crystal, space group, functional, result
trigonal Cs3Na3As2, P3m1, MACE-MPA-0 (machine-learned potential), bulk modulus B0 9 GPa
cubic SrGeCl6, Fm-3m, PBEsol+D3(BJ)-ATM, conduction-band effective mass 0.45 mₑ